Computed values

Within rVV10, a neutral O interstitial defect in 2H-VSe<sub>2</sub> (24-atom cell) (remark: doubtful: the moment doesn't fit the electron count, so bands are partly filled on this k-mesh) is found to have a density of states within about 0.4 eV of the Fermi level of 0.582 states/eV per atom, a spin polarisation near the Fermi level of -7.61 %, a net spin moment of the cell of 5.895 μB and a largest spin moment on one atom of 1.014 μB. P at the B position in YB<sub>6</sub> in Pm-3m (1 in 48) was studied in LDA, where its density of states within about 0.4 eV of the Fermi level equals 0.139 states/eV per atom. Within HSE06, the (100) facet of In<sub>3</sub>Al<sub>2</sub>P<sub>3</sub>As<sub>2</sub> in Imm2 (4.1 Å film) is found to have an ionization potential of 5.65 eV. Cd at the In position in BaAuIn<sub>2</sub>Ge in I4mm (1 in 10) was studied in mBEEF, where its density of states within about 0.4 eV of the Fermi level equals 0.346 states/eV per atom. Rb<sub>2</sub>PdO<sub>2</sub> in Immm was studied in r2SCAN+D3(BJ)-ATM, where its electron effective mass equals 2.01 m_e. Within GW (G0W0@r2SCAN), ScSCl in Pmmn is found to have a calculated band gap of 3.86 eV. Within rVV10, a 2D form of HfTaSe<sub>2</sub>Te<sub>2</sub> in P2/m (1 layer) is found to have a cleavage energy of 0.45 J/m2. The (001) facet of LaTaO<sub>4</sub> in I4<sub>1</sub>/a (11.5 Å film) was studied in PBEsol, where its electron affinity equals 2.67 eV. The (100) facet of Ca<sub>5</sub>LaN<sub>4</sub> in C2/m (22.7 Å film) was studied in r2SCAN+SOC, where its density of states within about 0.2 eV of the Fermi level equals 0.293 states/eV per atom. Within PBEsol, Ca<sub>2</sub>Pd<sub>6</sub>Ga in C2/m is found to have a lowest optical phonon at the zone centre (negative if imaginary) of 64.47 cm⁻¹. Sn at the Sb position (next to 1 Al and 3 In) in InAlPSb in P3m1 (1 in 18) was studied in PBEsol (remark: doubtful), where its substitution energy equals 0.38 eV. Within PBEsol, Ga<sub>6</sub>Al<sub>2</sub>AsSb<sub>7</sub> in Cm is found to have a calculated gap between filled and empty levels of 0.110 eV. The (010) facet of Bi<sub>2</sub>SSe<sub>2</sub> in Pnma (8.1 Å film) was studied in r²SCAN, where its surface energy equals 0.29 J/m2. Au at the Ni position (6-fold site) in Ni<sub>2</sub>Mo<sub>3</sub>O<sub>8</sub> in P6<sub>3</sub>mc (1 in 4) was studied in r²SCAN (remark: doubtful: the moment doesn't fit the electron count, so bands are partly filled on this k-mesh), where its net spin moment of the cell equals 6.36 μB and its largest spin moment on one atom equals 1.658 μB. Li substituting for Ni in CoPtNiAl3 in P4/mmm (1 in 8) was studied in MS1 (remark: doubtful: it includes the strain energy of another functional's geometry), where its substitution energy equals 1.16 eV. Hf<sub>4</sub>MoWSi<sub>4</sub> in P4/m was studied in PET-OMat-S (machine-learned potential), where its formation energy equals -0.74 eV/atom.